[r²SCAN+rVV10] bare Ge(100)-p(2×2), buckled-dimer reconstruction, reaction MeOH → OMe* + H* (dissociative adsorption), 1.28 nm² surface cell: H-Ge bond length of the newly formed bond in the product = 1.54 Å, O-Ge bond length of the newly formed bond in the product = 1.80 Å